DFT results

r2SCAN meta-GGA run on LaPd2Al2 (P4/nmm) finished: superconducting gap parameter Δ = 0.89 meV, relative spread of SC gap values = 35 %, superconducting London penetration depth = 65 nm, coherence length = 49 nm, electronic specific heat coefficient γ including electron-phonon enhancement = 19 mJ/(K² mol of formula units), density of states at the Fermi level for both spins = 0.77 per eV per atom